crystal; symmetry; theory; net magnetic moment [μB per atom]
BiTeF; P3m1, no. 156; r2SCAN+rVV10; 0.00